Calculated properties

Task: estimate the LAK on r2SCAN geometries result for an O atom (bonded to 1 In, 1 Ga and 2 Zn; 3.49 Å from the defect) at interstitial H (charge -1; as a hydroxyl; nearest metals Ga at 2.4 Å, In at 2.5 Å, In at 2.8 Å, In at 3.2 Å and Zn at 3.3 Å) in InGaZnO4 (amorphous, quench rate = 3 K/ps) (remark: such values missed their lab check; a learned potential made the glass; it may ionize in a larger cell; metals trap two of the electrons, and in HSE06 such forms are almost never as stable as charge +1; includes a lasting rearrangement of the glass; the sign means little, as η is near 1).
Answer: nuclear quadrupole coupling constant C_Q of ¹⁷O -2.80 MHz